HfMo2In2C2 in P63/mmc
functional: r²SCAN
shear modulus: 81 GPa
Young's modulus: 208 GPa